Crystal & Symmetry & Functional & Remark & Result \\
\hline
AsSI & P2$_1$/m & MACE-MPA-0+D3(BJ) (machine-learned potential) & doubtful: the cell is unstable against strain in DFT & G$_{VRH}$ 8.28 GPa; isotropic Young's modulus in the Voigt–Reuss–Hill (VRH) scheme 22.36 GPa; Poisson's ratio from the Hill-averaged bulk and shear moduli 0.350 \\
In$_4$BiSb$_3$ & I4mm & r2SCAN & - & mean atomic volume 30 Å³/atom \\